DFT results

r²SCAN shifted to the HSE06 gap gives BiCd₂O₂(AsO₄) (Cmc2₁) a refractive index n along [100] at λ = 589 nm of 2.05, a refractive index along the b axis at 589 nm of 2.02 and a refractive index nc at 589 nm of 2.10.
DFT (r2SCAN) predicts that YFeSi₃ (I4mm) has a reflectance at a wavelength of 450 nm of 52 %, a reflectance at a wavelength of 550 nm of 55 %, a reflectance at a wavelength of 633 nm of 57 % and a reflectance at a wavelength of 650 nm of 58 %.
r²SCAN+rVV10 gives GaGeI₃ (Cmcm) an energy above the ground-state hull of 155 meV/atom, a cohesive energy per atom of 2.57 eV/atom, a volumetric mass density of 5.16 g/cm3 and a formation energy with SOC of -0.266 eV/atom.
r²SCAN+rVV10 shifted to the HSE06 gap gives MgGeTe₂ (R3̄m) a theoretical E_onset − Eg of 1.24 eV, a direct absorption onset at α = 10 μm⁻¹ of 1.98 eV, an optical absorption coefficient for vertical transitions at a wavelength of 589 nm of 17 per μm and a η_max of an ideal 0.5 μm thick solar cell (direct transitions only) of 5.5 %.
DFT (r2SCAN) predicts that Sc₄Zn₃Al (R3̄m) has a modulus of rigidity of 51.1 GPa, a Young modulus of 127 GPa, a Poisson's ratio ν of 0.24, a volumetric mass density of 4.47 g/cm3, a bulk modulus B of 81.9 GPa and a universal anisotropy of 1.7.
r²SCAN+rVV10 shifted to the HSE06 gap gives SiAs4Te7 (P-3m1) a n⊥c (λ = 589 nm) of 4.57 and a refractive index nc at 589 nm of 5.59.
DFT (r2SCAN) predicts that CrNiRuRh (Pmmm) has a Ni quadrupolar coupling magnitude of 8.06 MHz, a highest zero-field quadrupole resonance frequency of the Ni nuclei of 4.03 MHz, a Vzz(Ru) of -3.26 ×10²¹ V/m², a η of the EFG at Ru of 0.97, a Ru quadrupolar coupling magnitude of 36.3 MHz and a highest zero-field quadrupole resonance frequency of the Ru nuclei of 9.65 MHz.
r²SCAN+rVV10 predicts that C₈H₁₅NO₂ (P1̄) has an effective mass mn* for electrons 11° away from [11̄0] of 2.5 m_0, an effective mass mn* for electrons 23° away from [110] of 8.7 m_0 and an effective electron mass at 3° to the ab-plane normal of 16 m_0.
r²SCAN+rVV10 shifted to the HSE06 gap predicts that C₁₆H₁₂N₂O (P1) has a direct absorption onset at α = 1 μm⁻¹ of 3.81 eV, a theoretical E_onset − Eg of 0.03 eV, a direct absorption onset at α = 10 μm⁻¹ of 3.98 eV, an optical absorption coefficient for vertical transitions at a wavelength of 589 nm of 0.00 per μm and a η_max of an ideal 0.5 μm thick solar cell (direct transitions only) of 0.2 %.
DFT (r2SCAN) predicts that La₂Pt₈As (Amm2) has a bandwidth of hyperbolic dispersion of 0.00 eV and an interband ε2 averaged over 800–2500 nm of 44.
DFT (r2SCAN) predicts that Sr₂Cu₁₅Zn₂ (R3̄m) has a density of states at the Fermi level of 0.33 per eV per atom.
DFT (r2SCAN) gives NbRhIrGa (I4̄m2) an average QTAIM atomic volume of Nb of 12.2 Å³, an average QTAIM atomic volume of Rh of 16.2 Å³, an average QTAIM atomic volume of Ir of 19.1 Å³ and an average QTAIM atomic volume of Ga of 12.0 Å³.
DFT (r2SCAN) gives Ra₂Yb(BO₃)₂ (C2/m) an ε2 at 3 eV excluding the intraband (Drude) term of 0.45 and an ε2 at 5 eV excluding the intraband (Drude) term of 0.12.
r²SCAN+rVV10 shifted to the HSE06 gap gives CuC₂N₃ (Cmcm) a direct absorption onset at α = 1 μm⁻¹ of 3.63 eV, a theoretical E_onset − Eg of 0.23 eV, a direct absorption onset at α = 10 μm⁻¹ of 3.97 eV, an optical absorption coefficient for vertical transitions at a wavelength of 589 nm of 0.00 per μm and a η_max of an ideal 0.5 μm thick solar cell (direct transitions only) of 0.7 %.
DFT (r2SCAN) predicts that ScCoAl (P6̄2m) has a volume per atom of 16 Å3/atom.
r²SCAN+rVV10 gives KTlCdCl6 (P312) an E_f of -1.4 eV/atom.